DFT results

[r2SCAN meta-GGA] GeC (space group R-3m), +3% biaxial strain in the (10-10) plane: theoretical smallest direct gap = 1.633 eV
[SOGGA11] InAl2B2N5 (space group Imm2), -1.5% uniaxial strain along [001]: theoretical smallest direct gap = 2.395 eV
[HSE06 hybrid DFT] lanthanum indium sulfide LaInS2 (space group R-3m): theoretical smallest direct gap = 2.737 eV, harmonic mean of the directional hole effective masses = 0.347 m0
[DD-RSH-CAM] CoSrO6Br (space group P312), same cell size and shape as SrCoO6I: theoretical smallest direct gap = 5.372 eV
[r2SCAN meta-GGA] BaSiP2O8 (space group C2/m), -2% uniaxial strain parallel to [010]: theoretical smallest direct gap = 6.242 eV
[DFT-LDA] lithium silver iodide LiAg3I4 (space group I-42m): theoretical smallest direct gap = 1.668 eV
[SCAN0] sodium scandium bismuth oxide NaScBi2O6 (space group R3), (0001) plane strained biaxially by -1.5%: theoretical smallest direct gap = 2.824 eV
[TPSSh] ordered In0.8Al0.2P0.8As0.2 (space group Imm2): theoretical smallest direct gap = 1.397 eV